First-principles data

r2SCAN-D4//rev-vdW-DF2 gives solid C5H10Si (SMILES C#C[Si](C)(C)C) (molecular crystal, space group P21, 6 formula units per primitive cell) (remark: the same calculation in rev-vdW-DF2 missed its lab check on differences between like compounds) a static sublimation energy without vibrational contributions of 47.7 kJ mol⁻¹, an enthalpy of sublimation at 298 K of 43.5 kJ mol⁻¹ and a DFT-D4 dispersion term in the electronic sublimation energy of 29.5 kJ mol⁻¹.
r2SCAN+rVV10//rev-vdW-DF2 predicts that the crystal-to-vapor transition 1/2 Ga2(NiPr2)2H4 → GaC6H16N (molecular solid in C2/c, primitive cell of 2 formula units, assumed to pack like the corresponding aluminum compound) (remark: the same calculation in rev-vdW-DF2 missed its lab check on differences between like compounds) has a static sublimation energy without vibrational contributions of 137.0 kJ mol⁻¹ and an enthalpy of sublimation at 298 K of 130.4 kJ mol⁻¹.
PBE0-D4//rev-vdW-DF2 gives solid C22H49N3Si3 (SMILES C[Si](C)(C)N(C(=NC1CCCCC1)N([Si](C)(C)C)[Si](C)(C)C)C1CCCCC1) (molecular crystal, space group P-1, 2 formula units per primitive cell) (remark: the same calculation in rev-vdW-DF2 missed its lab check on differences between like compounds) a static sublimation energy without vibrational contributions of 116.8 kJ mol⁻¹, an enthalpy of sublimation at 298 K of 114.2 kJ mol⁻¹ and a DFT-D4 dispersion term in the electronic sublimation energy of 141.7 kJ mol⁻¹.
rev-vdW-DF2 gives solid Al(iPr-guan)(NMe2)2 (molecular crystal, space group P21/c, 4 formula units per primitive cell) (remark: this method missed its lab check on differences between like compounds; this functional's sublimation energies depend on the pseudopotentials) a static sublimation energy without vibrational contributions of 113.1 kJ mol⁻¹, a molar enthalpy of sublimation at T = 298 K, taken as the electronic sublimation energy minus 2RT of 108.1 kJ mol⁻¹, a negative of the intermolecular contribution to the lattice energy (−U_inter) of 118.8 kJ mol⁻¹ and a monomer relaxation energy E(optimized) − E(crystal geometry) of -5.7 kJ mol⁻¹.
rev-vdW-DF2 predicts that the sublimation In2(C6H12NO)2(Me)4(s) → In2(C6H12NO)2(Me)4(g) (C6H12NO has SMILES CC([O-])=NC(C)(C)C) (molecular crystal, space group P-1, hypothetical packing copied from the Al analogue) (remark: this method missed its lab check on differences between like compounds; this functional's sublimation energies depend on the pseudopotentials) has a static sublimation energy without vibrational contributions of 123.8 kJ mol⁻¹, an enthalpy of sublimation at 298 K of 116.8 kJ mol⁻¹, a negative of the intermolecular contribution to the lattice energy (−U_inter) of 133.3 kJ mol⁻¹ and a monomer relaxation energy E(optimized) − E(crystal geometry) of -9.5 kJ mol⁻¹.
PBE0-D4//rev-vdW-DF2 predicts that the sublimation Sn3(Me)6S3(s) → Sn3(Me)6S3(g) (molecules packed in space group P43212, Z(primitive) = 4) (remark: the same calculation in rev-vdW-DF2 missed its lab check on differences between like compounds) has a static sublimation energy without vibrational contributions of 120.9 kJ mol⁻¹, a molar enthalpy of sublimation at T = 298 K, taken as the electronic sublimation energy minus 2RT of 116.0 kJ mol⁻¹ and a DFT-D4 dispersion term in the electronic sublimation energy of 134.7 kJ mol⁻¹.
PBE0-D4//rev-vdW-DF2 predicts that solid Ti(C9H7)(NMe2)Cl2 (C9H7 has SMILES c1cc[c-]2cccc2c1) (molecules packed in space group P212121, Z(primitive) = 4) (remark: the same calculation in rev-vdW-DF2 missed its lab check on differences between like compounds) has a static sublimation energy without vibrational contributions of 108.3 kJ mol⁻¹, a molar enthalpy of sublimation at T = 298 K, taken as the electronic sublimation energy minus 2RT of 103.3 kJ mol⁻¹ and a DFT-D4 dispersion term in the electronic sublimation energy of 102.3 kJ mol⁻¹.
r2SCAN+rVV10//rev-vdW-DF2 gives the sublimation Ga2(C8H14BO)2(tBu)4(s) → Ga2(C8H14BO)2(tBu)4(g) (C8H14BO has SMILES [O-]B1C2CCCC1CCC2) (molecular crystal, space group P1, 1 formula unit per primitive cell) (remark: the same calculation in rev-vdW-DF2 missed its lab check on differences between like compounds) a static sublimation energy without vibrational contributions of 194.7 kJ mol⁻¹ and a molar enthalpy of sublimation at T = 298 K, taken as the electronic sublimation energy minus 2RT of 189.8 kJ mol⁻¹.
rev-vdW-DF2 gives the sublimation Ga2(C4H7O2)2(Et)4(s) → Ga2(C4H7O2)2(Et)4(g) (C4H7O2 has SMILES CC(=O)C(C)[O-]) (molecular crystal, space group P-1, 2 formula units per primitive cell, hypothetical packing copied from the Al analogue, an ordered model of a disordered crystal) (remark: this method missed its lab check on differences between like compounds; this functional's sublimation energies depend on the pseudopotentials) a static sublimation energy without vibrational contributions of 134.2 kJ mol⁻¹, a molar enthalpy of sublimation at T = 298 K, taken as the electronic sublimation energy minus 2RT of 129.2 kJ mol⁻¹, a negative of the intermolecular contribution to the lattice energy (−U_inter) of 140.4 kJ mol⁻¹ and a monomer relaxation energy E(optimized) − E(crystal geometry) of -6.2 kJ mol⁻¹.
rev-vdW-DF2 gives solid Sc(C5Me5)2(allyl) (molecular solid in I-4, primitive cell of 4 formula units, assumed to pack like the corresponding lutetium compound) (remark: this method missed its lab check on differences between like compounds; this functional's sublimation energies depend on the pseudopotentials) a static sublimation energy without vibrational contributions of 128.2 kJ mol⁻¹, a molar enthalpy of sublimation at T = 298 K, taken as the electronic sublimation energy minus 2RT of 123.3 kJ mol⁻¹, a negative of the intermolecular contribution to the lattice energy (−U_inter) of 132.3 kJ mol⁻¹ and a monomer relaxation energy E(optimized) − E(crystal geometry) of -4.1 kJ mol⁻¹.
PBE0-D4//rev-vdW-DF2 predicts that solid Cu2(C6H8)(hfac)2 (C6H8 has SMILES C=CC#CCC) (molecular crystal, space group Aea2, 4 formula units per primitive cell, an ordered model of a disordered crystal) (remark: the same calculation in rev-vdW-DF2 missed its lab check on differences between like compounds) has a static sublimation energy without vibrational contributions of 129.5 kJ mol⁻¹, a molar enthalpy of sublimation at T = 298 K, taken as the electronic sublimation energy minus 2RT of 124.5 kJ mol⁻¹ and a DFT-D4 dispersion term in the electronic sublimation energy of 138.6 kJ mol⁻¹.
r2SCAN+rVV10//rev-vdW-DF2 predicts that the sublimation In2(C6H9F3NO)2(Me)4(s) → In2(C6H9F3NO)2(Me)4(g) (C6H9F3NO has SMILES CC(C)(C)N=C([O-])C(F)(F)F) (molecular crystal, space group P21/c, 2 formula units per primitive cell, hypothetical packing copied from the Al analogue, an ordered model of a disordered crystal) (remark: the same calculation in rev-vdW-DF2 missed its lab check on differences between like compounds) has a static sublimation energy without vibrational contributions of 135.4 kJ mol⁻¹ and a molar enthalpy of sublimation at T = 298 K, taken as the electronic sublimation energy minus 2RT of 130.4 kJ mol⁻¹.
rev-vdW-DF2 gives solid-state Ti(C7H13BN)Cl3 (molecules packed in space group P21, Z(primitive) = 2) (remark: this method missed its lab check on differences between like compounds; this functional's sublimation energies depend on the pseudopotentials) a static sublimation energy without vibrational contributions of 101.5 kJ mol⁻¹, an enthalpy of sublimation at 298 K of 97.4 kJ mol⁻¹, a negative of the intermolecular contribution to the lattice energy (−U_inter) of 104.5 kJ mol⁻¹ and a monomer relaxation energy E(optimized) − E(crystal geometry) of -3.1 kJ mol⁻¹.
r2SCAN-D4//rev-vdW-DF2 predicts that solid Zr(C16H22Si)Cl2 (C16H22Si has SMILES CC(C)(C)c1c[cH-]c([Si](C)(C)c2ccc[cH-]2)c1) (molecular solid with P21/c symmetry, 4-formula-unit primitive cell, idealized ordered version of a disordered crystal) (remark: the same calculation in rev-vdW-DF2 missed its lab check on differences between like compounds) has a static sublimation energy without vibrational contributions of 110.8 kJ mol⁻¹, a molar enthalpy of sublimation at T = 298 K, taken as the electronic sublimation energy minus 2RT of 105.8 kJ mol⁻¹ and a DFT-D4 dispersion term in the electronic sublimation energy of 69.1 kJ mol⁻¹.
PBE0-D4//rev-vdW-DF2 predicts that the sublimation 1/2 Cu2(C9H18N2)2(OtBu)2(s) → CuC13H27N2O(g) (C9H18N2 has SMILES CC(C)N1[C-]=[N+](C(C)C)CC1) (2 formula units per primitive cell of the P21/c molecular crystal) (remark: the same calculation in rev-vdW-DF2 missed its lab check on differences between like compounds) has a static sublimation energy without vibrational contributions of 128.7 kJ mol⁻¹ and a molar enthalpy of sublimation at T = 298 K, taken as the electronic sublimation energy minus 2RT of 123.7 kJ mol⁻¹.
PBE0-D4//rev-vdW-DF2 gives solid W(dmamp)2(NtBu)2 (molecular crystal, space group P-1, 2 formula units per primitive cell) (remark: the same calculation in rev-vdW-DF2 missed its lab check on differences between like compounds) a static sublimation energy without vibrational contributions of 107.4 kJ mol⁻¹, an enthalpy of sublimation at 298 K of 103.7 kJ mol⁻¹ and a DFT-D4 dispersion term in the electronic sublimation energy of 128.7 kJ mol⁻¹.
rev-vdW-DF2 gives solid Fe(C5Me5)2 (molecular crystal, space group Cmce, 2 formula units per primitive cell) (remark: this method missed its lab check on differences between like compounds; this functional's sublimation energies depend on the pseudopotentials) a static sublimation energy without vibrational contributions of 114.9 kJ mol⁻¹, an enthalpy of sublimation at 298 K of 110.9 kJ mol⁻¹, a negative of the intermolecular contribution to the lattice energy (−U_inter) of 118.0 kJ mol⁻¹ and a monomer relaxation energy E(optimized) − E(crystal geometry) of -3.1 kJ mol⁻¹.
rev-vdW-DF2 predicts that solid Mo(C8H11N)(CO)3 (C8H11N has SMILES CN(C)c1ccccc1) (molecular solid in P-1, primitive cell of 4 formula units, assumed to pack like the corresponding chromium compound) (remark: this method missed its lab check on differences between like compounds; this functional's sublimation energies depend on the pseudopotentials) has a static sublimation energy without vibrational contributions of 126.8 kJ mol⁻¹, a molar enthalpy of sublimation at T = 298 K, taken as the electronic sublimation energy minus 2RT of 121.9 kJ mol⁻¹, a negative of the intermolecular contribution to the lattice energy (−U_inter) of 132.5 kJ mol⁻¹ and a monomer relaxation energy E(optimized) − E(crystal geometry) of -5.6 kJ mol⁻¹.
r2SCAN+rVV10//rev-vdW-DF2 gives solid Si6O7Cl10 (SMILES Cl[Si]1(Cl)O[Si](Cl)(Cl)O[Si]2(Cl)O[Si](Cl)(Cl)O[Si](Cl)(Cl)O[Si](Cl)(O1)O2) (molecular crystal, space group P21/m, 2 formula units per primitive cell) (remark: the same calculation in rev-vdW-DF2 missed its lab check on differences between like compounds) a static sublimation energy without vibrational contributions of 148.5 kJ mol⁻¹ and a molar enthalpy of sublimation at T = 298 K, taken as the electronic sublimation energy minus 2RT of 143.5 kJ mol⁻¹.
r2SCAN+rVV10//rev-vdW-DF2 predicts that solid Rh(C15H21Si) (C15H21Si has SMILES CC1=C(C)C(C[Si](C)(C)c2ccc[cH-]2)=C1C) (molecular crystal, space group P-1, 4 formula units per primitive cell, hypothetical packing copied from the Co analogue) (remark: the same calculation in rev-vdW-DF2 missed its lab check on differences between like compounds) has a static sublimation energy without vibrational contributions of 110.3 kJ mol⁻¹ and a molar enthalpy of sublimation at T = 298 K, taken as the electronic sublimation energy minus 2RT of 105.4 kJ mol⁻¹.
r2SCAN+rVV10//rev-vdW-DF2 predicts that solid C2H8Br2Si2 (SMILES Br[SiH2]CC[SiH2]Br) (molecular crystal, space group Pbca, 4 formula units per primitive cell) (remark: the same calculation in rev-vdW-DF2 missed its lab check on differences between like compounds) has a static sublimation energy without vibrational contributions of 82.4 kJ mol⁻¹ and an enthalpy of sublimation at 298 K of 77.7 kJ mol⁻¹.
PBE0-D4//rev-vdW-DF2 gives solid Ti(C18H15As)Cl4 (C18H15As has SMILES c1ccc([As](c2ccccc2)c2ccccc2)cc1) (4 formula units per primitive cell of the P21/c molecular crystal) (remark: the same calculation in rev-vdW-DF2 missed its lab check on differences between like compounds) a static sublimation energy without vibrational contributions of 148.3 kJ mol⁻¹, a molar enthalpy of sublimation at T = 298 K, taken as the electronic sublimation energy minus 2RT of 143.3 kJ mol⁻¹ and a DFT-D4 dispersion term in the electronic sublimation energy of 158.7 kJ mol⁻¹.
r2SCAN+rVV10//rev-vdW-DF2 gives the sublimation 1/2 In2(C7H13N2)2(Me)4(s) → InC9H19N2(g) (C7H13N2 has SMILES CC(C)[N-]C1=NCCC1) (molecular solid in P21/c, primitive cell of 2 formula units, assumed to pack like the corresponding aluminum compound) (remark: the same calculation in rev-vdW-DF2 missed its lab check on differences between like compounds; the real compound may be bridged, and far less volatile) a static sublimation energy without vibrational contributions of 121.3 kJ mol⁻¹ and a molar enthalpy of sublimation at T = 298 K, taken as the electronic sublimation energy minus 2RT of 116.3 kJ mol⁻¹.
r2SCAN+rVV10//rev-vdW-DF2 predicts that the sublimation Al2(C5H9O2)2(Et)4(s) → Al2(C5H9O2)2(Et)4(g) (C5H9O2 has SMILES [O-]CC1CCCO1) (4 formula units per primitive cell of the P21/c molecular crystal) (remark: the same calculation in rev-vdW-DF2 missed its lab check on differences between like compounds) has a static sublimation energy without vibrational contributions of 157.6 kJ mol⁻¹ and a molar enthalpy of sublimation at T = 298 K, taken as the electronic sublimation energy minus 2RT of 152.6 kJ mol⁻¹.